Computed values

Compound  Case  Method  Remark  Work function of the uncoated surface [eV]
bare Al(111)  ordered monolayer of the thiol C12H23F3S (R-SH → RS* + ½ H2, R = 12,12,12-trifluorododecyl), 4.84 molecules per nm², 1 per cell  BEEF-vdW on rev-vdW-DF2 geometries  not checked against measurements  4.32